According to r²SCAN0, BiBr (C2/m, no. 12) has a calculated band gap of 1.9 eV. At the DFT (LDA) level, In2CS (R3m, no. 160) shows a lowest optical phonon at the zone centre (negative if imaginary) of 66.55 cm⁻¹. At the DFT-PBEsol level, GaAlSe3 (Imma, no. 74) (fixed GaAlS3 cell) shows a mean distance to the nearest neighbour of 2.325 Å and a mean distance from the Se site to its first shell of neighbours of 2.405 Å. At the DFT-PBEsol level, GeSi5N8 (Pm) (-1.2% biaxial strain in the (010) plane) shows a lattice constant a of 7.603 Å, a lattice constant b of 2.965 Å, a lattice constant c of 7.638 Å, a density of 3.611 g/cm³, a mean distance to the nearest neighbour of 1.735 Å and a shortest distance from N to its first shell of neighbours of 1.712 Å. According to DFT-PBEsol, Zr4CAs4 (I4/mmm, no. 139) (pressure: 2 GPa) has a volume of 25 Å³ per atom. At the revPBE+D3(BJ) level, S (Pm-3m, no. 221) shows a density of states within about 0.2 eV of the Fermi level of 0.438 states/eV per atom and an elastic constant C44 of 9.70 GPa. At the DFT-PBE level, Ho3Ni2B3C3 (P63/m, no. 176) shows a volume of 13 Å³ per atom. According to DFT-PBE, CaSnO2S (P4/mmm) (at 3 GPa) has a volume of 17 Å³ per atom.